Calculations on the reaction OH* + HCOOH → O2CH* + H2O on amorphous SiO₂ with a methylated surface, used as a model of SiOCH, having 2.8 Si-CH₃ and 1.4 OH per square nanometer (10 Pa gas pressure, 1.45 nm² cell) with transition-state theory on rev-vdW-DF2//r2SCAN+rVV10 (remark: this method missed its lab check on sticking probabilities; one patch of a glass that a learned potential made; the saddle covers only part of the step; the slab may have a lower form) yield a log10 of the net rate per site in s⁻¹, ignoring competing reactions (150 °C) of -3.7, a log10 of the net rate per site in s⁻¹, ignoring competing reactions (250 °C) of -3.2, a log10 of the net rate per site in s⁻¹, ignoring competing reactions (350 °C) of -2.8 and a log10 of the net rate per site in s⁻¹, ignoring competing reactions (450 °C) of -2.5.